Simulation summary

TASK run on N_O point defect close to the interface of amorphous HfO2 on amorphous In3GaZn2O8, 0.5 Å into the amorphous In3GaZn2O8 from interface 1, at a site bonded to 1 Ga + 1 Hf + 1 Zn (remark: one site in one model; includes a wider rearrangement of the stack; not converged with the cell's size; its depth differs with its charge; the same calculation in HSE06 missed its lab check) finished: disproportionation energy U_eff for 2 D^q → D^(q+1) + D^(q−1), q = +4 = -1.00 eV, disproportionation energy U_eff for 2 D^q → D^(q+1) + D^(q−1), q = +3 = 1.38 eV
r²SCAN run on a regular Si atom (as a self-trapping site) near the interface of SiO2 on Si3N4, 2.4 Å into the amorphous Si3N4 from interface 1, at a site bonded to 4 N (remark: one site in one model; the same calculation in HSE06 missed its lab check) finished: disproportionation energy U_eff for 2 D^q → D^(q+1) + D^(q−1), q = -1 = 0.97 eV
TASK run on near-interface In_P in the pseudomorphic In0.5Ga0.5As/InP(001) heterostructure, 2.1 Å into the InP from interface 1, at a site bonded to 4 In (remark: one site in one model; the same calculation in HSE06 missed its lab check) finished: disproportionation energy U_eff for 2 D^q → D^(q+1) + D^(q−1), q = +1 = 0.31 eV, disproportionation energy U_eff for 2 D^q → D^(q+1) + D^(q−1), q = 0 = 0.35 eV, disproportionation energy U_eff for 2 D^q → D^(q+1) + D^(q−1), q = -1 = 0.49 eV
HISS run on O interstitial in amorphous In-Ga-Zn-O (In:Ga:Zn = 2:1:1), at a site where it rests at charge 0 as a peroxide ion, with O bonded to Ga at 2.01 Å, In at 2.18 Å, and O bonded to In at 2.20 Å, In at 2.21 Å, In at 2.60 Å (remark: a learned potential made the glass; not checked against measurements, and a related check on crystals missed; a single hole may be bound too weakly; one site in one model; includes a lasting rearrangement of the glass) finished: effective correlation energy U_eff = -0.77 eV